r2SCAN+SOC gives cubic HfAuCu4 (F-43m, cubic) ((001) biaxial strain, ε = -1%) a density of states within about 0.2 eV of the Fermi energy of 0.500 states/eV per atom, a strain-induced change in total energy of 2.471 meV atom⁻¹ and a direction-averaged in-plane stress σ_ip (positive for tension) of -2.972 GPa.
HSEsol+SOC predicts that trigonal Ca2Au2PSb (P3m1, trigonal) (under 4 GPa pressure) has a mean atomic volume of 21.0 Å³ per atom.
LDA predicts that rhombohedral CuYTe2 (R3m, rhombohedral) has a mean atomic volume of 29.8 Å³ per atom.
HISS+SOC gives MgHgSnPbP4 (I-4) a hole conductivity effective mass (directional harmonic mean) of 0.204 m_0 and a ΔH_mix relative to MgHgSn2P4 (I-4) and MgHgPb2P4 (I-4) of 0.728 meV atom⁻¹.